Computed values

According to DFT-r2SCAN, a (111)-oriented thiospinel Rh2FeS4 surface (top layer a half layer of Rh, then S) has a work function of 5.66 eV.
At the DFT-r2SCAN level, a (101)-oriented orthorhombic InNi2Pr surface in Pmma (top layer Pr, then Ni) shows a work function of 2.83 eV.
According to DFT-r2SCAN, the (0001) surface of YNi2Al3 in P6/mmm (ending in YNi6Al3 over Y2Al6) has a work function of 4.34 eV.
At the DFT-r2SCAN level, a (100)-oriented orthorhombic GaRu2Sc8 surface in Imm2 (top layer GaRu2Sc8, then GaRu2Sc8) shows a work function of 3.46 eV.
According to DFT-r2SCAN, the (010) surface of CaLa3Au2 in Pmc21 (ending in Ca over Au) has a work function of 2.59 eV.
According to DFT-r2SCAN, a (110)-oriented cubic Sn3Ce surface in Pm-3m (top layer CeSn, then 2 Sn) has a work function of 3.29 eV.
At the DFT-r2SCAN level, a (010)-oriented orthorhombic RhLaSi2 surface in Cmcm (top layer a half layer of Si, then Si) shows a work function of 5.25 eV.
According to DFT-r2SCAN, a (01-12)-oriented rhombohedral ZnGeAs2 surface in R3m (top layer 2 As, then Ge) has a work function of 5.59 eV.
According to DFT-r2SCAN, a (10-10)-oriented hexagonal Zn5Y surface in P6/mmm (top layer Zn, then 2 Zn) has a work function of 4.28 eV.
At the DFT-r2SCAN level, a (001)-oriented triclinic MnCo3La4O12 surface in P-1 (top layer 2 O, then CoMn) shows a work function of 5.45 eV.
At the DFT-r2SCAN level, a (100)-oriented tetragonal AuTi surface in P4/mmm (top layer Au, then Ti) shows a work function of 4.98 eV.
At the DFT-r2SCAN level, the (011) surface of LaIn2 in Imma (ending in La over In) shows a work function of 3.01 eV.
At the DFT-r2SCAN level, a (001)-oriented orthorhombic Tl11Cd2Cs5 surface in Amm2 (top layer Tl, then 2 Cs, Tl, 2 Tl, 2 Cs, 2 Tl (out of CsTl2) and 2 Cd) shows a work function of 1.74 eV.
At the DFT-r2SCAN level, a (10-11)-oriented hexagonal Ga2CaAs2 surface in P63/mmc (top layer a half layer of CaGa2, then Ga) shows a work function of 3.99 eV.
According to DFT-r2SCAN, the (001) surface of Hf3AlN in Cmcm (ending in Hf over N) has a work function of 3.60 eV.
According to DFT-r2SCAN, a (001)-oriented tetragonal Zr3Se surface in P42/n (top layer Se (out of ZrSe), then Zr (out of ZrSe) and Zr) has a work function of 3.49 eV.